First-principles data

Compound & Symmetry & Case & Theory & Computed minimum direct energy gap [eV] \\
\hline
Sb2SSeTe & No. 160 & 2D sheet, 2 layers & LDA & 0.407 \\